Calculations on a self-trapped hole in KBi2CuS4 (Cmc21) with DFT-r2SCAN yield a trapping energy of 0.08 eV, a height of the level above the top of the valence band of 0.33 eV and a distortion energy E_dist of 0.25 eV.

Calculations on W7MoSe16 (P-6m2) with r2SCAN+rVV10 yield a cell volume per atom of 20.7 Å³ per atom.